Calculated properties

crystal & symmetry & method & volume [Å³ per atom] \\
\hline
C$_{22}$H$_{30}$O$_{4}$S$_{2}$Si$_{2}$ & P-1, No. 2 & r2SCAN+rVV10 & 10 \\
Ba-Sc-Bi compound BaScBi$_{3}$ & Pbcm, No. 57 & r2SCAN+rVV10 & 34 \\
CeScO$_{2}$Se & P4mm, No. 99 & r2SCAN meta-GGA & 19 \\
Rh-Pt-Al compound RhPt$_{2}$Al$_{3}$ & P4/mmm, No. 123 & r2SCAN meta-GGA & 14 \\
CsAuS (cesium gold sulfide) & Cmcm, No. 63 & r2SCAN+rVV10 & 32 \\
La2MgPd3Zn4 & P-4m2 & r2SCAN meta-GGA & 20 \\
KLuCuS$_{3}$ (potassium lutetium copper sulfide) & Cmcm, No. 63 & r2SCAN meta-GGA & 23 \\
Ag$_{2}$PbPuCl$_{8}$ (silver lead plutonium chloride) & P-1, No. 2 & r2SCAN+rVV10 & 27 \\